Within r²SCAN molecular dynamics, the recoil ejection of O from the surface of fluorinated anatase TiO2(001), with 4.7 terminal F per nm² (O atom 1.90 Å below the topmost atom, with 3 O-Ti bonds to the surface, 13.44 eV recoil along the outward surface normal, 1.28 nm² cell, 0 K, single trajectory) is found to have a restoring force F acting on the recoiling O atom at 48.29 fs of 1.20 eV/Å and a restoring force F acting on the recoiling O atom at 65.35 fs of 0.70 eV/Å.
the Si(OH)<sub>3</sub>-NHSiH<sub>3</sub> + H2O reaction in aqueous solution (Si–N cleavage, silicon nitride cluster model) (no additional explicit waters, 1 M etchant, direct pathway without adduct formation) was studied in B3LYP-D4/C-PCM (remark: this method missed its lab check; ωB97M-V's Si-N barriers are far below those from measured etch rates), where its Gibbs free energy at 25 °C of the upper point relative to the lower point (points taken from the ωB97M-V barrier) equals 129.1 kJ mol⁻¹.
Within HSE06 ΔSCF on r²SCAN+rVV10 geometries, a surface Hf atom (bonded to 6 O and H; 1.2 Å below the adsorbate-free surface's top heavy atom) beside intact adsorbed SiH4 on pristine monoclinic HfO<sub>2</sub>(001) (surface coverage 0.95 nm⁻²) (remark: its lab check passed, but had no case like this; the surface is metastable, as it has a lower form; at best metastable, as a reacted form is lower; a bond of the surface opens; less sure for a transition metal in a compound) is found to have a ΔBE(Hf 4f7/2) vs. the substrate peak of 0.07 eV.
MgZnO<sub>2</sub>:Nb (space group Pmc2₁) with Nb substituting 12.5% of Zn, [Nb_Zn] = 2.6×10²¹ cm⁻³ (ordered alloy host, neutral dopants in a periodic supercell, lattice fixed at undoped r2SCAN values, C<sub>s</sub> site, without spin-orbit coupling) was studied in HSE06 on r²SCAN geometries (remark: not checked against measurements; the host is distorted throughout the cell; another form is close in energy, and other methods may prefer it), where its doping-induced shift of the lowest level of the split valence band edge (majority spin) equals -0.504 eV, its spectral wt. (lowest VB-edge sublevel, maj. spin) equals 17 %, its change in energy with doping of the next-to-lowest level split from the top of the valence band, for majority spin equals -0.110 eV and its spectral weight of the 2nd-lowest sublevel of the split VB edge for majority spin equals 48 %.
Within HSE06 on r²SCAN geometries, a Zn atom (bonded to 4 O at 1.89 to 2.12 Å) in amorphous multicomponent oxide with In, Ga and Zn cations in a mole ratio of 5:1:3 (non-defective cell, melt-quench realization 5) (remark: such values missed their lab check; a learned potential made the glass; the sign means little, as η is near 1) is found to have a ⁶⁷Zn NMR quadrupolar coupling parameter C_Q of -24.0 MHz.
Within rev-vdW-DF2, SiHCl2 adsorbed on Si-terminated CoSi2(111) precovered with 1.3 iPr-amd per nm² (1.49 nm² cell, iPr-amd: N,N'-diisopropylacetamidinate) is found to have a smallest bond length between Si of the adsorbate and Co of the surface of 2.25 Å, a shortest bond from adsorbate Si to surface Si of 2.88 Å, a Cl–Si bond distance in the adsorbate of 2.15 Å and a Si–H bond distance in the adsorbate of 1.49 Å.
Within PBE0-D3(BJ)/SMD//B3LYP-D4, the oxidation of the Ge–Ge bond in the germanium cluster model Ge(GeH<sub>3</sub>)<sub>3</sub>–GeH<sub>3</sub> by ClO⁻ in aqueous solution (one-step oxidation pathway at c<sub>etchant</sub> = 1 M, model with 3 additional explicit H₂O) (remark: this method missed its lab check; the change with temperature is unreliable; only the oxidant's O transfer was searched, and its Cl transfer may be much faster; ωB97M-V's barriers for Ge and SiGe are far above those from measured etch rates) is found to have a log10 of the Eyring rate constant per bond (s⁻¹) at 80 °C and 1 M etchant of -3.7.
Within r²SCAN+rVV10, the reaction ZrH3* + F* → Zr vacancy + ZrH3F(g) at a top Zr atom (originally bonded to 6 F) on glassy ZrF<sub>4</sub> (cell area 1.39 nm²) (remark: not checked against measurements; one site of one small amorphous model) is found to have a ΔE<sub>des</sub> of the etch product of 3.93 eV.
A free-standing 1.11 nm thick (0001) film of MoP in P-6m2 (7 atomic layers, both faces Mo-terminated, with 5.5 Cl atoms/nm² adsorbed in an ordered layer on the top face) was studied in DFT (r2SCAN), where its density of states at the Fermi energy per conductor atom equals 0.830 states/(eV atom).
Within ωB97X-D3(BJ), the post-reaction complex for the gas-phase ligand metathesis InF3 + BCl3 → InClF2 + BCl2F (calculated as a singlet) is found to have a ΔS with respect to the free reactants at 298 K and 1 bar of -161.0 J/(mol K), a F···B separation in the additional bonding contact between the reactants of 1.50 Å, a F–B Mayer BO (additional inter-reactant bond) of 0.77 and a Hirshfeld charge of the first reactant fragment of 0.25 e.
Within HISS, H_i in a-In-W-O (In:W = 14:1) (156-atom supercell, sample 2, E<sub>F</sub> at the CBM, referenced to ½H<sub>2</sub>) (remark: a learned potential made the glass; not checked against measurements; includes a lasting rearrangement of the glass) is found to have a defect formation energy at the lowest-energy site (q = -1, OH beside two trapped electrons) of -0.09 eV.
An O atom (neighbours Ga at 1.82 Å (which has 4 O), Ga at 1.84 Å (4 O), Zn at 2.09 Å (5 O)) in amorphous multicomponent oxide with In, Ga and Zn cations in a mole ratio of 2:3:1 (non-defective cell, melt-quench realization 5) was studied in HSE06 ΔSCF on r²SCAN geometries (remark: not checked against measurements; a learned potential made the glass), where its O 1s chemical shift in binding energy, referenced to the average of all O sites in the defect-free film equals 0.12 eV.
the reaction Ir(MeCp)(chd)(g) + 9/4 N2H4(g) → Ir(s) + C6H6(g) + 9/2 HCN(g) + 15/4 H2(g) + 3/2 CH4(g) (chd: 1,3-cyclohexadiene) was studied in RPBE//rev-vdW-DF2 (remark: this method missed its lab check, putting depositions too far uphill), where its reaction energy (electronic) equals 1.85 eV, its Δ<sub>r</sub>G at 200 °C, p<sub>i</sub> = 1 bar for every gas equals -4.60 eV, its Δ<sub>r</sub>G at 300 °C, p<sub>i</sub> = 1 bar for every gas equals -5.68 eV and its Δ<sub>r</sub>G at 400 °C, p<sub>i</sub> = 1 bar for every gas equals -6.77 eV.
An O atom (bonded to 1 In and 3 Zn; 3.48 Å from the defect) at an O vacancy (charge +2; the missing O was bonded to 1 In, 1 Ga and 1 Zn; nearest metals Zn at 2.5 Å, In at 2.8 Å, Ga at 2.9 Å, Ga at 3.2 Å and Zn at 3.3 Å) in amorphous multicomponent oxide with In, Ga and Zn cations in a mole ratio of 1:2:1 was studied in HSE06 on r²SCAN geometries (remark: such values missed their lab check; a learned potential made the glass), where its oxygen-17 quadrupolar coupling C_Q equals 3.36 MHz.
Within r²SCAN+rVV10, the band of the Si-N stretch of NH2 bonded to Si (one mode per cell) at the reacting site after the step N-H* + SiH3(NiPr2) → N-SiH3* + HNiPr2 on β-Si<sub>3</sub>N<sub>4</sub>(0001) (NH<sub>2</sub>: 6.0 nm⁻², NH: 6.0 nm⁻²) (simulation cell of 1.5 nm²) (remark: not checked against measurements; the product may have lower forms) is found to have a surface-normal component of the infrared intensity per cell of 23 km/mol.
a free-standing (111) slab of monoclinic (P21/c) HfO<sub>2</sub> with 6 cation layers (bare, doped with 1 Al for Hf and 1 interstitial H per 49 Å² cell, dopants in the middle layers) was studied in r²SCAN+rVV10 (remark: not checked against measurements; the k-mesh can miss a band edge), where its IP (surface with the higher vacuum level) equals 7.16 eV, its IE (lower-E<sub>vac</sub> face) equals 6.97 eV, its electron affinity (EA) at the higher-vacuum-level face equals 2.75 eV, its χ (surface with lower E<sub>vac</sub>) equals 2.56 eV and its calculated band gap (counting any surface states) equals 4.4 eV.